Computed values

wurtzite boron arsenide | r2SCAN | E_form: -0.09 eV/atom
Zn4SbPI2 in I-4 | evGW0 from r²SCAN | evGW0 direct band gap: 2.74 eV
triclinic bismuth gallium chloride (BiGaCl6) in P1 | r²SCAN+rVV10 | density: 3.59 g cm⁻³ | E_hull (compound itself excluded from the hull): 12 meV per atom | cohesion energy: 2.96 eV/atom
CuBe3 in I4/mmm | r2SCAN | E_form: -0.06 eV/atom